[r2SCAN with a full core hole] low-density a-InGaZnO₄ model with ρ = 5.53 g·cm⁻³, O atom (neighbours Ga at 1.89 Å (which has 4 O), Ga at 1.90 Å (4 O), Ga at 1.97 Å (4 O); 3.83 Å from the defect) at an O vacancy (charge +2; the missing O was bonded to 2 In and 1 Ga; nearest metals In at 2.5 Å, Ga at 3.0 Å, In at 3.0 Å, Zn at 3.1 Å and In at 3.3 Å), 1 eV broadening, energies calibrated against the measured ZnO peak (remark: not checked against measurements; a learned potential made the glass): O K-edge absorption cross section at the 1st of 2 peaks = 1.56 Mb, peak absorption cross section at the oxygen K edge (2nd peak out of 2) = 0.59 Mb